## a Si vacancy with added 3 H near the interface of Si4O5N2 on Si(001), 1.0 Å into the Si from interface 1
HSE results
remark: one site in one model; this method missed its lab check
Fermi contact coupling of 29Si at the atom carrying the most spin, charge state +2: -213.6 MHz